Calculated properties

Ruddlesden-Popper phase Sr4Ti3O10, (001)-oriented film under 0% biaxial strain, space group Cmce (No. 64), ideal RP cell setting with a ≤ b by DFT (LDA) (remark: the same calculation in r2SCAN+rVV10 missed its lab check; r2SCAN+rVV10 missed a lab check of how strain shifts anatase's soft mode) => relative contribution of the soft mode to the lattice dielectric constant along a 0.38, soft-mode share of the b-axis lattice permittivity 0.38